DFT results

formula  space group  functional  result
Mn5Fe  Cmmm  r2SCAN  D_calc 6.74 g cm⁻³; energy relative to the most stable decomposition products 38 meV per atom; cohesive energy E_c 3.43 eV per atom; density of states at the Fermi level 0.50 per eV per atom
HfFe6Ge4Si2  P6/mmm  r2SCAN  bulk modulus B_0 154 GPa
PtSnS  P213  a search for surface states (r2SCAN)  computed in-gap extent of unoccupied surface states below the bulk CBM 0.03 eV; computed intrusion of filled surface bands into the bulk gap 0.19 eV; computed combined extension of occupied and unoccupied surface states into the gap 0.21 eV
ordered Mg0.5Zn0.5O (010) surface  Pmc21  band alignment in G0W0 (on r2SCAN's bands)  G0W0 ionization potential 8.31 eV; EA (G0W0, most stable surface) 3.56 eV
Ba2Ni  C2/m  r2SCAN  D_calc 4.10 g cm⁻³; cohesive energy E_c 2.89 eV per atom; density of states at the Fermi level 0.74 per eV per atom
CuGa2AsTe2  I-4m2  HSE06  formation energy from the elements -0.42 eV per atom
Fe7Au  Im-3m  r2SCAN  elastic shear modulus 68 GPa; Young's modulus (Y) 181 GPa
Ag4Hg3Sn2Se9  P1  DD-RSH-CAM with spin-orbit coupling  computed electronic band gap 1.16 eV